First-principles data

* tetragonal Cu2SrGeS4 (space group I-42m, tetragonal): r²SCAN formation enthalpy -0.90 eV/atom
* TaVP (space group Pnma): r²SCAN shear modulus G 126 GPa, Young's modulus E 321 GPa